Computed values

| compound | space group | system | theory | result |
|---|---|---|---|---|
| neptunium monosulfide | Fm-3m | (001) surface plane, 5.4 Å thick layer | PBEsol | density of states within about 0.2 eV of the Fermi level 3.968 states/eV per atom; spin polarisation near the Fermi level 85.59 %; largest spin moment on one atom 3.499 μB |
| LiVTiSe4 | Cm | - | HISS | largest spin moment on one atom 1.863 μB |
| PtPd3Se8 | C2/m | neutral selenium-on-palladium antisite defect (site 2 of 2), calculated in a cell of 36 atoms | LDA | density of states within about 0.4 eV of the Fermi level 0.370 states/eV per atom |
| InAl4PAs4 | Cm | (010) surface, 4.0 Å film | PET-OMAD-S+D3(BJ) (machine-learned potential) | surface energy 0.9 J/m² |
| Ti6Nb3FeCo2 | Cmmm | - | r2SCAN | computed band gap 0.0 eV |
| In4PAsBiSb | Pm | - | PET-OMAD-S (machine-learned potential) | formation energy -0.1 eV per atom |
| KCa2O6I | R3 | strontium-on-potassium substitution, 1 out of 4 | r2SCAN | lattice constant a 5.804 Å; lattice constant c 15.32 Å; mean distance from the doped site to its 3 nearest neighbours 2.421 Å; change in volume per atom -0.081 % |
| MgLaCuZn | F-43m | - | r²SCAN+D4+SOC | computed band gap 0.0 eV |